Simulation summary

crystal	symmetry	case	functional	remark	result
bilayer of GaSe-type GaInS2 (S-In-Ga-S from the bottom) on SnS2 in AbC BaaB stacking	-	stacking listed bottom to top, anions in uppercase, layers strained to a common in-plane lattice constant	DFT (LDA)	not checked against measurements	energy relative to AbC AccA stacking 11.28 meV per unit cell; d_int (distance between the layers' facing atomic planes) 2.874 Å; potential step ΔV (upper minus lower vacuum) 391.7 mV; ω_shear (rigid layers) 16.7 cm⁻¹; rigid-layer compressional mode frequency 29.8 cm⁻¹
Ag	Fm-3m	in tension along [211], other stresses relaxed	DFT-r2SCAN	-	small-strain Young's modulus 77 GPa
AlF-covered Ir(100)	-	supercell area of 1.19 nm²	r2SCAN+rVV10//rev-vdW-DF2	not checked against measurements	average binding energy per adsorbate at 0.8 per nm², with negative meaning bound -4.71 eV; average binding energy per adsorbate at 3.4 per nm², with negative meaning bound -4.99 eV; average binding energy per adsorbate at 6.7 per nm², with negative meaning bound -5.01 eV; average binding energy per adsorbate at 8.4 per nm², with negative meaning bound -4.92 eV; average binding energy per adsorbate at 10.1 per nm², with negative meaning bound -4.82 eV; average binding energy per adsorbate at 11.8 per nm², with negative meaning bound -4.68 eV
MoCp2Cl2 adsorbed on Mo(110) precovered with 11.4 Si per nm²	-	supercell area of 1.75 nm²	rev-vdW-DF2	the surface itself rearranges	d_min(Cl–Si), adsorbate Cl to surface Si 2.28 Å; maximum Mo–C bond distance in the adsorbate 2.40 Å; longest carbon-carbon bond length in the adsorbate 1.44 Å; maximum Mo–Cl bond distance in the adsorbate 2.57 Å